r²SCAN+U run on Cs2Co2O5 (space group R32, rhombohedral) finished: density = 3.85 g/cm³, energy above competing phases = 82 meV/atom
r²SCAN+U run on CrVO4-type titanium(III) orthophosphate finished: density = 3.50 g/cm³, energy above competing phases = -45 meV/atom
r²SCAN run on Ce2CrReN6 (space group I4mm, tetragonal) finished: density = 8.68 g/cm³, energy above competing phases = 179 meV/atom, cohesive energy = 5.66 eV/atom, states at Fermi level = 0.26 per eV per atom
r²SCAN run on Na3Fe4As2P2 (space group I4/mmm) finished: density = 4.23 g/cm³, cohesive energy = 3.51 eV/atom, states at Fermi level = 0.52 per eV per atom
r²SCAN+rVV10 run on Ta3S4 (space group P6_3/mmc, hexagonal) finished: density = 9.37 g/cm³, cohesive energy = 6.45 eV/atom, states at Fermi level = 0.44 per eV per atom
r²SCAN run on Ba3Cd2As4 (space group C2/m, monoclinic) finished: density = 5.76 g/cm³, energy above competing phases = -4 meV/atom, cohesive energy = 3.24 eV/atom, states at Fermi level = 0.09 per eV per atom
r²SCAN run on CsNaCu6S4 (space group Cmcm, orthorhombic) finished: density = 5.12 g/cm³
r²SCAN run on RbLaTc2O6 (space group Pmma, orthorhombic) finished: density = 6.79 g/cm³, energy above competing phases = -51 meV/atom, cohesive energy = 5.72 eV/atom
r²SCAN+rVV10 run on RbMnH3 (space group R-3m) finished: density = 3.43 g/cm³, cohesive energy = 2.43 eV/atom
r²SCAN+rVV10 run on BeCN2 (space group R3m, rhombohedral) finished: density = 2.28 g/cm³, energy above competing phases = 58 meV/atom, cohesive energy = 5.81 eV/atom
GGA-PBE run on Sc2OsSi (space group Fm-3m, cubic) finished: density = 7.52 g/cm³, energy above competing phases = 191 meV/atom, cohesive energy = 5.79 eV/atom, states at Fermi level = 0.37 per eV per atom
r²SCAN+rVV10 run on LiNb2Se (space group P4/nmm, tetragonal) finished: density = 7.01 g/cm³, energy above competing phases = 273 meV/atom, cohesive energy = 4.97 eV/atom, states at Fermi level = 0.57 per eV per atom
r²SCAN+U run on CsFeF5 (space group P4/m, tetragonal) finished: density = 3.75 g/cm³, energy above competing phases = 4 meV/atom
GGA-PBE run on KFeO2 (potassium monoferrite) (space group I-42d, tetragonal) finished: density = 3.27 g/cm³, cohesive energy = 4.53 eV/atom
GGA-PBEsol run on MgCo4Sn (space group F-43m, cubic) finished: density = 8.06 g/cm³, states at Fermi level = 1.58 per eV per atom
r²SCAN+U run on KCoF4 (space group P4/mbm, tetragonal) finished: density = 3.34 g/cm³, energy above competing phases = 32 meV/atom
r²SCAN+rVV10 run on AuTeI (space group P2_1/c, monoclinic) finished: density = 7.62 g/cm³, energy above competing phases = -28 meV/atom, cohesive energy = 2.72 eV/atom
r²SCAN run on Ba2YAsO6 (space group Fm-3m, cubic) finished: density = 6.45 g/cm³, energy above competing phases = 54 meV/atom, cohesive energy = 5.65 eV/atom
r²SCAN run on ScIr3C (space group Pm-3m, cubic) finished: density = 15.17 g/cm³, cohesive energy = 6.87 eV/atom, states at Fermi level = 0.36 per eV per atom
r²SCAN+rVV10 run on CoNiSb2 (space group P-3m1, trigonal) finished: density = 9.03 g/cm³, energy above competing phases = 27 meV/atom, cohesive energy = 4.03 eV/atom, states at Fermi level = 0.52 per eV per atom
GGA-PBE run on LaIr2B2 (space group Fddd) finished: density = 11.70 g/cm³, energy above competing phases = -50 meV/atom, cohesive energy = 7.03 eV/atom, states at Fermi level = 0.44 per eV per atom
GGA-PBE run on Ho4GeO4 (space group Cmmm) finished: density = 7.26 g/cm³, energy above competing phases = 153 meV/atom, states at Fermi level = 0.26 per eV per atom
r²SCAN+U run on orthorhombic lanthanum orthoferrite finished: density = 6.60 g/cm³; vs measured: density = 6.631 g/cm³ (perovskite, from unit-cell volume)
r²SCAN+rVV10 run on CaFeO2(OH) (space group P-3m1, trigonal) finished: density = 3.52 g/cm³, energy above competing phases = 57 meV/atom, cohesive energy = 5.09 eV/atom
GGA-PBE run on LaZnSi (space group P6_3/mmc, hexagonal) finished: density = 5.69 g/cm³, energy above competing phases = -67 meV/atom, cohesive energy = 3.95 eV/atom, states at Fermi level = 0.78 per eV per atom
r²SCAN+U run on FeAl3O6 (space group Pc, monoclinic) finished: density = 4.34 g/cm³
GGA-PBE run on CsZnMoF6 (space group Imma) finished: density = 4.28 g/cm³, energy above competing phases = 37 meV/atom, cohesive energy = 4.10 eV/atom
r²SCAN run on Ag2CuZrF8 (space group P-1, triclinic) finished: density = 5.12 g/cm³, cohesive energy = 4.37 eV/atom
r²SCAN+rVV10 run on HgAu2SnSe4 (space group I-4, tetragonal) finished: density = 7.68 g/cm³, cohesive energy = 3.03 eV/atom
r²SCAN run on AlHTe (space group P213) finished: density = 3.58 g/cm³, energy above competing phases = 62 meV/atom, cohesive energy = 3.01 eV/atom
r²SCAN+U run on FeHPO3 (space group C2/m) finished: density = 3.23 g/cm³, energy above competing phases = 13 meV/atom
r²SCAN run on NdPd6Pb (space group P4/mmm) finished: density = 11.74 g/cm³, energy above competing phases = 9 meV/atom, states at Fermi level = 0.26 per eV per atom